Computed values

formula  space group  case  functional  result  observed
CeBi6O12  P1  temperature: 300  Boltzmann equation in r2SCAN  mean lattice thermal conductivity at 300 K by the Boltzmann equation in r2SCAN 1.64 W/(m K); lattice thermal conductivity in its worst direction at 300 K by the Boltzmann equation in r2SCAN 1.45 W/(m K); ratio of the best direction's lattice thermal conductivity to the worst's at 300 K by the Boltzmann equation in r2SCAN 1.31; mean width of the phonons, as a share of their frequency, at 300 K by the Boltzmann equation in r2SCAN 4.47 %; share of the lattice thermal conductivity that is tunnelling between modes at 300 K by the Boltzmann equation in r2SCAN 29.39 %  -
Cu3SiSe3  No. 148  -  r2SCANh  net moment 0.00 μB/atom  -
(10-1)-oriented V4CaO11 surface  No. 12  -  r2SCAN meta-GGA  ionization energy 8.70 eV  -
wurtzite ZnSe  P63mc  (11-20) surface  r2SCAN meta-GGA  surface energy 0.37 J/m2  ZnSe (F-43m): surface energy = 0.6 J/m² ((110) face, fracture energy, fracture experiments)
(110)-oriented WMg3N4 surface  No. 31  -  r2SCAN meta-GGA  surface energy 1.28 J/m2  -
Sc2Zr2GeO6(BO3)2  C2  -  r2SCAN meta-GGA  volume 10.7 Å³/atom  -
PdSeS  No. 19  temperature: 900, bands: hse06, carriers: electrons, doping: 19  r2SCAN's bands fitted to HSE06's (with spin-orbit coupling)  band gap of the bands used, in HSE06 with spin-orbit coupling 0.81 eV  -
TiCaSiF2  No. 156  -  r2SCAN meta-GGA  shear modulus 35 GPa; Young's modulus 91 GPa  -
CdHgMg  No. 107  -  r2SCAN+rVV10  density 8.95 g/cm³; energy above competing phases 44 meV/atom; cohesive energy 1.41 eV/atom; states at Fermi level 0.25 per eV per atom  -
InSi2P  No. 29  -  r2SCAN+rVV10  net moment 0.00 μB/atom  -
ZrNb2C3  P-3m1  -  isotropic Eliashberg theory in r2SCAN  superconducting temperature by isotropic Eliashberg theory 10.5 K  -
Ga2InN3  No. 9  -  Boltzmann equation in r2SCAN+rVV10  share of the lattice thermal conductivity that is tunnelling between modes at 300 K by the Boltzmann equation in r2SCAN 0.15 %; ratio of the best direction's lattice thermal conductivity to the worst's at 300 K by the Boltzmann equation in r2SCAN 1.08; lattice thermal conductivity in its worst direction at 300 K by the Boltzmann equation in r2SCAN 62.37 W/(m K); mean width of the phonons, as a share of their frequency, at 300 K by the Boltzmann equation in r2SCAN 0.25 %; mean lattice thermal conductivity in r2SCAN with dispersion forces at 300 K 64.7 W/(m K)  -